bixbyite indium(III) oxide, In vacancy, charge +2, spin 3/2, on the In site with 6 O at a mean 2.19 Å, about C2 symmetry, nucleus: In with 6 O at 2.12 to 2.47 Å, 4.16 Å from the atom with the most spin, mean of 2 alike
functional: r2SCAN on HSE06 geometries
remark: a lower, rearranged state exists; the state is in doubt; the ground state is unsure
quadrupole coupling eQVzz/h of ¹¹⁵In: 196 MHz
net spin on the atom (in its Voronoi cell): -0.001 electrons